Calculated properties

bare Ru(0001) surface, reaction Ru(EtCp)(dmpd) → C14H19Ru* + H* (by C-H scission; Ru(EtCp)(dmpd) = (2,4-dimethylpentadienyl)(ethylcyclopentadienyl)ruthenium) at a full inhibitor layer of butylphosphonic acid (bound by BuPO3H2 → PC4H10O3* + ½ H2; 5.7 per nm²), less one molecule per cell,, supercell area 1.57 nm², p_gas = 10 Pa; transition-state theory on optB88-vdW//r2SCAN+rVV10 (remark: not checked against measurements; a higher saddle may lie on the way; a product has no bond to the surface, and might desorb; an unconfirmed saddle; the reference layer relaxed to a lower form; with estimated vibrations); log10(r_net / s⁻¹) per site at 150 °C, competing reactions neglected -28.0; log10(r_net / s⁻¹) per site at 250 °C, competing reactions neglected -22.9; log10(r_net / s⁻¹) per site at 350 °C, competing reactions neglected -19.3
NH2/NH-terminated amorphous Si3N4 (4.3 NH2/nm², 4.3 NH/nm²), reaction [CH3O3S]* + HfCl4 → Cl* + [CH3O3S]HfCl3 at a full inhibitor layer of methanesulfonic acid (bound by MeSO3H + NH2* → CH3SO3* + NH3; 3.4 per nm²), less one molecule per cell,, supercell area 1.16 nm², p_gas = 10 Pa; transition-state theory on optB88-vdW//r2SCAN+rVV10 (remark: not checked against measurements; its edge-sharing tetrahedra may be unusually reactive; one patch of a glass that a learned potential made; the slab has a lower form; with estimated vibrations); log10(r_net / s⁻¹) per site at 150 °C, competing reactions neglected -12.2; log10(r_net / s⁻¹) per site at 250 °C, competing reactions neglected -9.1; log10(r_net / s⁻¹) per site at 350 °C, competing reactions neglected -7.8
hydroxylated (-111) surface of monoclinic ZrO2, with 4.5 bridging OH groups per nm², reaction O-H* + Mo(NtBu)2(NMe2)2 → O-Mo(NtBu)2(NMe2)* + HNMe2 (Mo(NtBu)2(NMe2)2 = bis(tert-butylimido)bis(dimethylamido)molybdenum), supercell area 1.33 nm², p_gas = 10 Pa; transition-state theory on ωB97M-V//r2SCAN+rVV10 (remark: r2SCAN+rVV10 missed its lab check on sticking probabilities; a lower path may exist; includes a rearrangement of the surface); log10(r_net / s⁻¹) per site at 150 °C, competing reactions neglected 2.6; log10(r_net / s⁻¹) per site at 250 °C, competing reactions neglected 4.0; log10(r_net / s⁻¹) per site at 350 °C, competing reactions neglected 4.0; log10(r_net / s⁻¹) per site at 450 °C, competing reactions neglected 3.0
amorphous SiO2 with 4.1 OH per nm², reaction O-H* + HfCpCl3 → O-Hf(C5H5)Cl2* + HCl (HfCpCl3 = trichloro(cyclopentadienyl)hafnium) at a full inhibitor layer of acetic acid (bound by AcOH + OH* → C2H3O2* + H2O; 3.4 per nm²), less one molecule per cell,, 1.45 nm² cell, gas at 10 Pa; transition-state theory on ωB97M-V//r2SCAN+rVV10 (remark: not checked against measurements; one patch of a glass that a learned potential made; the slab has a lower form; with estimated vibrations); log10(r_net / s⁻¹) per site at 150 °C, competing reactions neglected 3.2; log10(r_net / s⁻¹) per site at 250 °C, competing reactions neglected 2.5; log10(r_net / s⁻¹) per site at 350 °C, competing reactions neglected 2.0
clean TiN (100) facet, reaction [C2F3O2]* + MoCl5 → Cl* + [C2F3O2]MoCl4* at a full inhibitor layer of CF3COOH (bound by CF3COOH → C2O2F3* + ½ H2; 5.6 per nm²), less one molecule per cell,, supercell area 1.78 nm², p_gas = 10 Pa; transition-state theory on r2SCAN+rVV10 (remark: not checked against measurements; from a constrained structure, not a true saddle; the final products' energy is unknown; with estimated vibrations); log10(r_net / s⁻¹) per site at 250 °C, competing reactions neglected -15.3; log10(r_net / s⁻¹) per site at 400 °C, competing reactions neglected -12.4; log10(r_net / s⁻¹) per site at 550 °C, competing reactions neglected -10.5
amorphous Al2O3 with 7.2 OH per nm², reaction [C4H9O3P]H* + MoO2Cl2 → [C4H9O3P]MoO2Cl* + HCl at a full inhibitor layer of butylphosphonic acid (bound by BuPO3H2 + OH* → PC4H10O3* + H2O; 5.4 per nm²), less one molecule per cell,, 1.11 nm² cell, gas at 10 Pa; transition-state theory on HSE06-D3(BJ)//r2SCAN+rVV10 (remark: not checked against measurements; no saddle was found; one patch of a glass that a learned potential made; the products lie above the transition state; the reference layer relaxed to a lower form; the slab has a lower form; with estimated vibrations); log10(r_net / s⁻¹) per site at 250 °C, competing reactions neglected 2.7; log10(r_net / s⁻¹) per site at 400 °C, competing reactions neglected 1.9; log10(r_net / s⁻¹) per site at 550 °C, competing reactions neglected 1.4
a-HfO2 with a surface OH coverage of 6.7 per nm², reaction O-H* + HfCp(NMe2)3 → O-Hf(C5H5)(NMe2)2* + HNMe2 (HfCp(NMe2)3 = (cyclopentadienyl)tris(dimethylamido)hafnium) at a full inhibitor layer of ethanethiol (bound by EtSH + OH* → C2H5S* + H2O; 3.3 per nm²), less one molecule per cell,, supercell area 1.19 nm², p_gas = 10 Pa; transition-state theory on optB88-vdW//r2SCAN+rVV10 (remark: not checked against measurements; a lower path may exist; a spectator ligand has slipped on or left its metal; one patch of a glass that a learned potential made; with estimated vibrations); log10(r_net / s⁻¹) per site at 150 °C, competing reactions neglected -8.4; log10(r_net / s⁻¹) per site at 250 °C, competing reactions neglected -6.9; log10(r_net / s⁻¹) per site at 350 °C, competing reactions neglected -6.9
bare W(110) surface, reaction HfCp(NMe2)3 → Hf(C5H5)(NMe2)2* + NMe2* (HfCp(NMe2)3 = (cyclopentadienyl)tris(dimethylamido)hafnium) at a full inhibitor layer of iodoethane (bound by EtI → C2H4* + I* + ½ H2; 2.7 per nm²), supercell area 1.48 nm², p_gas = 10 Pa; transition-state theory on r2SCAN+rVV10 (remark: not checked against measurements; the inhibitors move aside, over an unknown barrier; with estimated vibrations); log10(r_net / s⁻¹) per site at 150 °C, competing reactions neglected -24.3; log10(r_net / s⁻¹) per site at 250 °C, competing reactions neglected -21.0; log10(r_net / s⁻¹) per site at 350 °C, competing reactions neglected -18.8